Compound & Space group & measured & Functional & Magnetic moment [Bohr magnetons per atom] \\
\hline
Ca2SeI2 & R-3m & - & r2SCAN+rVV10 & 0.00 \\
cubic LaAuSn & #216 & - & r2SCAN+rVV10 & 0.00 \\
rhombohedral lanthanum titanium trioxide & #167 & LaTiO3 (phase not stated): saturation moment per atom 0.0014 μB (polycrystal, 4.2 K, weak ferromagnet, approximate value) & r2SCAN+U & 0.00 \\
rhombohedral Ac$_{2}$NiPdO$_{6}$ & #148 & - & r2SCAN+U & 0.00 \\
CoVO4 & P4/nmm & - & r2SCAN meta-GGA & 0.00 \\
tetragonal KZrF$_{5}$ & #119 & - & r2SCAN meta-GGA & 0.00 \\
AlVO4 & I41md & - & r2SCAN meta-GGA & 0.00 \\
monoclinic zinc indium sulfide & #8 & - & GGA-PBE & 0.00 \\
tetragonal NiPt$_{5}$Be & #123 & - & r2SCAN meta-GGA & 0.00 \\
orthorhombic ReRuRh & #63 & - & r2SCAN meta-GGA & 0.00 \\
cubic LiRh$_{2}$As & #225 & - & r2SCAN meta-GGA & 0.00 \\
rhombohedral BeCr$_{12}$GeO$_{21}$ & #148 & - & r2SCAN+U & 0.00 \\